| formula | space group | theory | ratio of absorption cross-section to particle volume for a small sphere suspended in water at wavelengths of 400 to 700 nm [μm²/μm³] | ratio of absorption cross-section to particle volume for a small sphere suspended in water at wavelengths of 700 to 1350 nm [μm²/μm³] |
|---|---|---|---|---|
| hexagonal Nb4AlC2S | No. 187 | DFT (r2SCAN) | 15 | 5.2 |
| tetragonal Sr5Ag2Sn | No. 140 | DFT (r2SCAN) | 34 | 8.5 |
| orthorhombic Ti3C2 | No. 70 | DFT (r2SCAN) | 14 | 5.9 |
| YbU(BO3)2 | R-3 | r2SCAN+U | 0.70 | 0.12 |
| ScTa2S6 | C2/m | r2SCAN+rVV10 | 13 | 5.4 |
| orthorhombic HfAuZn2 | No. 63 | DFT (r2SCAN) | 15 | 4.7 |
| tetragonal Sr2InSi2 | No. 127 | DFT (r2SCAN) | 17 | 7.3 |
| tetragonal Nb5GaP2 | No. 140 | DFT (r2SCAN) | 14 | 4.8 |
| tetragonal Mn2FeZn | No. 99 | DFT (r2SCAN) | 18 | 4.3 |
| orthorhombic Fe3Cu | No. 65 | DFT (r2SCAN) | 18 | 5.3 |
| monoclinic Y6GeAs2Se3 | No. 12 | DFT (r2SCAN) | 12 | 16 |
| ScPd3 | P63/mmc | DFT (r2SCAN) | 9.6 | 5.1 |
| rhombohedral Sr3Mg2Al7 | No. 166 | DFT (r2SCAN) | 14 | 4.6 |
| tetragonal Sr2Pd4SnGe3 | No. 115 | DFT (r2SCAN) | 37 | 4.2 |
| tetragonal V4Al5 | No. 139 | DFT (r2SCAN) | 9.7 | 3.6 |
| tetragonal ZrIrPtZn | No. 119 | DFT (r2SCAN) | 12 | 3.6 |
| monoclinic Sn4SbSeS2 | No. 10 | r2SCAN+rVV10 | 9.7 | 2.8 |
| Pr2BiO2 | I4/mmm | DFT (r2SCAN) | 12 | 22 |
| CsRbAlF6 | P3m1 | DFT (r2SCAN) | 3.1 | 2.7 |
| rhombohedral Sc2PdZn16 | No. 160 | DFT (r2SCAN) | 12 | 5.1 |
| monoclinic La6SnSe3S2 | No. 12 | r2SCAN+rVV10 | 24 | 17 |
| orthorhombic Sc6Ru5Rh | No. 71 | DFT (r2SCAN) | 15 | 11 |
| tetragonal La2Pd5Cu2In | No. 127 | DFT (r2SCAN) | 15 | 5.0 |
| monoclinic Hf2IrCu | No. 11 | DFT (r2SCAN) | 15 | 5.0 |